crystal & case & functional & remark & momentum-transfer cross section (at 100 eV) [Å²] & momentum-transfer cross section (at 300 eV) [Å²] \\
\hline
lutetium–rhenium neutral-atom pair in isolation & classical trajectories on the repulsive branch of the lowest potential curve found, at the stated c.m. energy & scalar-relativistic MP2 & not checked against measurements; less sure, as one determinant describes the pair poorly; far from CCSD(T), as second order isn't enough & 4.90 & 3.38 \\